Simulation summary

1. InScTe3 [R3m]: r2SCAN+rVV10 calculated excess of a free layer's least direct gap over its band gap 0.18 eV, depth of a free layer's highest filled level below the vacuum's 5.15 eV, step in the vacuum level across a free layer 1.59 eV, calculated excess of a free layer's band gap over the crystal's -0.09 eV, net moment of a free layer 0 μB per nm²